When holes in Mg4Te3Se (R3m) is calculated with r2SCAN with spin–orbit coupling, the thermopower at 600 K for a doping level of 1e+18 cm⁻³ is 554 μV/K, the thermopower at 600 K for a doping level of 1e+19 cm⁻³ is 358 μV/K, the thermopower at 600 K for a doping level of 1e+20 cm⁻³ is 181 μV/K and the thermopower at 600 K for a doping level of 1e+21 cm⁻³ is 91 μV/K.
When conduction electrons in PdSiTi (Pnma) is calculated with HSE06 with spin–orbit coupling, the thermopower at 600 K for a doping level of 1e+18 cm⁻³ is 29 μV/K, the thermopower at 600 K for a doping level of 1e+19 cm⁻³ is 28 μV/K, the thermopower at 600 K for a doping level of 1e+20 cm⁻³ is 16 μV/K and the thermopower at 600 K for a doping level of 1e+21 cm⁻³ is -46 μV/K.
We ran r2SCAN with spin–orbit coupling on valence-band holes in Lu2O7Si2 (P43212) (remark: The holes are so heavy that they may hop rather than move in bands, which the calculation assumes) and found that its thermopower at 600 K for a doping level of 1e+18 cm⁻³ is 847 μV/K, its thermopower at 600 K for a doping level of 1e+19 cm⁻³ is 649 μV/K, its thermopower at 600 K for a doping level of 1e+20 cm⁻³ is 450 μV/K and its thermopower at 600 K for a doping level of 1e+21 cm⁻³ is 251 μV/K.
We ran HSE06 with spin–orbit coupling on valence-band holes in AsNSr4Te (Cmcm) and found that its thermopower at 600 K for a doping level of 1e+18 cm⁻³ is 582 μV/K, its thermopower at 600 K for a doping level of 1e+19 cm⁻³ is 386 μV/K, its thermopower at 600 K for a doping level of 1e+20 cm⁻³ is 205 μV/K and its thermopower at 600 K for a doping level of 1e+21 cm⁻³ is 73 μV/K.
We ran r2SCAN with spin–orbit coupling on conduction electrons in ordered Sn0.25Ge0.75Te (Pmn21) (remark: The undoped crystal's own electrons and holes change the coefficient by 10 μV/K or more up to 10¹⁸ per cm³ at 600 K and up to 10¹⁹ at 900 K, and the second set's often at heavier doping and lower temperature too. Those values, of which some even have their sign reversed, hang on the gap, and on giving electrons and holes the same relaxation time. r2SCAN usually makes a gap too narrow. HSE06 gives these bands a gap of 0.64 eV) and found that its thermopower at 600 K for a doping level of 1e+18 cm⁻³ is -258 μV/K, its thermopower at 600 K for a doping level of 1e+19 cm⁻³ is -451 μV/K, its thermopower at 600 K for a doping level of 1e+20 cm⁻³ is -277 μV/K and its thermopower at 600 K for a doping level of 1e+21 cm⁻³ is -132 μV/K.
When valence-band holes in Se2Zr (P63mc) is calculated with r2SCAN with spin–orbit coupling (remark: The undoped crystal's own electrons and holes change the coefficient by 10 μV/K or more up to 10¹⁸ per cm³ at 600 K and up to 10¹⁹ at 900 K, and the second set's often at heavier doping and lower temperature too. Those values hang on the gap, and on giving electrons and holes the same relaxation time. r2SCAN usually makes a gap too narrow. HSE06 gives these bands a gap of 0.92 eV), the thermopower at 600 K for a doping level of 1e+18 cm⁻³ is 404 μV/K, the thermopower at 600 K for a doping level of 1e+19 cm⁻³ is 383 μV/K, the thermopower at 600 K for a doping level of 1e+20 cm⁻³ is 202 μV/K and the thermopower at 600 K for a doping level of 1e+21 cm⁻³ is 60 μV/K.
When conduction electrons in 3R-CaSi2 is calculated with r2SCAN with spin–orbit coupling (remark: The undoped crystal's own electrons and holes change the coefficient by 10 μV/K or more up to 10²¹ per cm³ at 300 K, up to 10²¹ at 600 K and up to 10²¹ at 900 K, and the second set's often at heavier doping and lower temperature too. Those values hang on the overlap, and on giving electrons and holes the same relaxation time. r2SCAN can close a real gap), the thermopower at 600 K for a doping level of 1e+18 cm⁻³ is -53 μV/K, the thermopower at 600 K for a doping level of 1e+19 cm⁻³ is -53 μV/K, the thermopower at 600 K for a doping level of 1e+20 cm⁻³ is -55 μV/K and the thermopower at 600 K for a doping level of 1e+21 cm⁻³ is -59 μV/K.
When conduction electrons in CaO6PtSr3 (R-3c) is calculated with r2SCAN with spin–orbit coupling, the thermopower at 600 K for a doping level of 1e+18 cm⁻³ is -833 μV/K, the thermopower at 600 K for a doping level of 1e+19 cm⁻³ is -635 μV/K, the thermopower at 600 K for a doping level of 1e+20 cm⁻³ is -436 μV/K and the thermopower at 600 K for a doping level of 1e+21 cm⁻³ is -237 μV/K.